Computed values

At the DFT-r2SCAN level, a neutral native tantalum interstitial (Taᵢ) in rhombohedral C₃Nb₂Ta₂ (R3m, rhombohedral) (28-atom supercell, referenced to the pure elements) (remark: doubtful: it includes the strain energy of another functional's geometry) shows an E_f of 9.40 eV.
At the RPBE level, the neutral tin vacancy (VSn) (site 3 of 3) in trigonal C₂SiSn (P3m1, trigonal) (36 atoms/cell) (remark: doubtful: the moment doesn't fit the electron count, so bands are partly filled on this k-mesh) shows a cell spin magnetic moment of 2.172 μB and a largest on-site spin moment of 0.378 μB.
At the TPSS level, trigonal Hf₃Re₆V₂Zr (P3m1, trigonal) shows a density of electronic states g(E) within roughly 0.4 eV on either side of the Fermi level of 0.756 states/eV per atom.
According to DFT-PBE, a neutral native titanium interstitial (Tiᵢ) in tetragonal Se₄Ti₅ (I4/m, tetragonal) (titanium-rich, 27 atoms/cell) has an E_f of 0.87 eV.
At the optB88-vdW level, K3AuGe4 (Pmmn) (remark: doubtful: it includes the strain energy of another functional's geometry) shows an enthalpy of formation of -0.30 eV/atom.
At the DFT-PBE level, orthorhombic MoO₈RuSr₄ (Cmmm, orthorhombic) shows an enthalpy of formation of -2.36 eV/atom.
According to DFT-r2SCAN, the neutral nitrogen vacancy (VN) (next to 2 Sc and 4 Y) in monoclinic N₅Sc₃Y₂ (C2/m, monoclinic) (30 atoms/cell) has a calculated maximum gap around the Fermi energy of 0.698 eV and a calculated gap between the highest occupied and lowest unoccupied levels of 0.000 eV.
At the DFT-PBE level, NaInF4 (R-3m) shows a unit-cell parameter a of 3.884 Å, a lattice constant c of 18.45 Å, a D_calc of 4.416 g/cm3, a mean nearest-neighbour distance of 2.209 Å and a shortest interatomic distance d_min of 2.061 Å.
At the DFT-PBEsol level, the (001) surface of HfZr2N3 (Immm) (4.8 Å film) shows a density of electronic states g(E) within roughly 0.2 eV on either side of the Fermi level of 0.635 states/eV per atom.
According to DFT-r2SCAN, the neutral sulfur vacancy (VS) (next to 1 Hf and 2 Zr) in a sheet of HfS₆Zr₂ (27 atoms/cell) has a workfunction of 5.06 eV.
According to DFT-PBE, a neutral native silicon interstitial (Siᵢ) in tetragonal Ge₄Si₃Sn (P4̄m2, tetragonal) (32-atom supercell, referenced to the pure elements) has an E_f of 3.20 eV.
At the LAK level, rhombohedral SbScSnTe₄ (R3m, rhombohedral) (remark: doubtful: it includes the strain energy of another functional's geometry) shows an enthalpy of formation of -0.48 eV/atom.
Measurements on ZnS (phase not stated) find an ionisation energy of 7.5 eV. According to PBEsol+D3(BJ), the (112̄0) face of 15R-zinc sulfide (film thickness 7.6 Å) has an E_vac − E_VBM of 6.15 eV.
According to DFT-PBE, a neutral Al interstitial in AuAlC2N4 (C2/m) (24-atom cell) (remark: doubtful) has a cell spin magnetic moment of 0.074 μB and a largest on-site spin moment of 0.007 μB.
According to DFT-PBEsol, a mercury dopant on an aluminum site (HgAl) (site 1 of 4) in orthorhombic Al₅Nb₃ (Pmmm, orthorhombic) (1 out of 20) has a unit-cell parameter a of 3.842 Å, a unit-cell parameter b of 4.093 Å, a lattice constant c of 8.228 Å, a mean dopant–neighbour distance over the 12 closest atoms of 2.913 Å and a per-atom volume change ΔV/V0 of 0.849 %.
Measurements on O4TiZr (orthorhombic, Pbcn) find a density of 5.15 g/cm³ (theoretical density from unit cell). According to DFT-PBE, orthorhombic O₄TiZr (Cmmm, orthorhombic) has a unit-cell parameter a of 6.778 Å, a unit-cell parameter b of 6.707 Å, a lattice constant c of 3.131 Å, a D_calc of 4.739 g/cm3, a mean nearest-neighbour distance of 2.006 Å and a mean separation ⟨d⟩ between zirconium and its 6 closest neighbors of 2.099 Å.
According to DFT-r2SCAN, monoclinic GeSi₇ (Pm, monoclinic) has a unit-cell parameter a of 6.363 Å, a unit-cell parameter b of 3.849 Å and a lattice constant c of 6.661 Å.
At the DFT-PBEsol level, the (112̄0) face of trigonal Co₂Mo₂NiSi₄ (P3m1, trigonal) (film thickness 3.7 Å) shows a workfunction of 4.62 eV.
In the lab, K2O7Pb2Si2 (phase not stated) shows a refractive index of 1.93 (at 589 nm, middle principal value). According to DFT-PBEsol, trigonal K₂O₇Pb₂Si₂ (P3̄, trigonal) has a one-third of the trace of the high-frequency dielectric tensor of 3.501, an isotropically averaged refractive index n(λ → ∞) of 1.871 and a birefringence Δn (ne − no) of -0.196.
According to DFT-r2SCAN, Ga2Al3Sb5 (C2) (remark: doubtful: it includes the strain energy of another functional's geometry) has an enthalpy of formation of -0.25 eV/atom.
At the revPBE level, the (110) face of tetragonal Al₂NiPt (P4/mmm, tetragonal) (film thickness 6.3 Å) shows a density of electronic states g(E) within roughly 0.2 eV on either side of the Fermi level of 0.470 states/eV per atom.
At the LDA (VWN) level, cubic BaCd₂Sr (Fm3̄m, cubic) shows a density of electronic states g(E) within roughly 0.4 eV on either side of the Fermi level of 0.809 states/eV per atom.
According to revPBE, orthorhombic O₄SeSn (Pnma, orthorhombic) (remark: doubtful: it includes the strain energy of another functional's geometry) has an enthalpy of formation of -0.69 eV/atom.
According to optB88-vdW, a zinc dopant on an aluminum site (ZnAl) (next to 4 Al, 5 Ta and 3 Ti) in monoclinic Al₂TaTi (C2/m, monoclinic) (1 out of 18) (remark: doubtful: it includes the strain energy of another functional's geometry) has a ΔE_sub of 0.56 eV.